{"formula": "Ru/MgO(100) (single adatom, bare surface)", "xc": "r2SCAN+rVV10", "minimum adatom–O distance in the ground-state adsorption geometry [Å]": 1.95, "adatom z coordinate at its ground-state site, with the clean surface's topmost atom at z = 0 [Å]": 1.99, "q_Bader at the most stable adsorption site [e]": -0.23, "Hirshfeld spin moment (absolute value) of the adsorbed atom at its global-minimum adsorption site [μB]": 1.90}
{"formula": "a single Ag adatom on TiN(111), with a full layer of O in the places of the next N", "xc": "r2SCAN+rVV10", "remark": "an idealized termination", "shortest adatom–O bond length at the saddle point of the hop with the lowest activation energy [Å]": 2.29, "height above the topmost atom of the clean surface at the saddle point of the lowest-barrier hop [Å]": 1.80, "net Bader charge at the saddle point of the lowest-energy hopping path [e]": 0.72, "absolute value of the Hirshfeld-projected spin moment on the adatom, easiest-hop TS [μB]": 0.00}
{"formula": "isolated Mo atom on Ru(0001) precovered with 1/4 monolayer of O", "xc": "r2SCAN+rVV10", "remark": "the slab's magnetism may be an artefact; the added element's arrangement is assumed", "shortest adatom–O bond length at the saddle point of the hop with the lowest activation energy [Å]": 1.83, "height above the topmost atom of the clean surface at the saddle point of the lowest-barrier hop [Å]": 0.79, "net Bader charge at the saddle point of the lowest-energy hopping path [e]": 1.44, "absolute value of the Hirshfeld-projected spin moment on the adatom, easiest-hop TS [μB]": 0.19}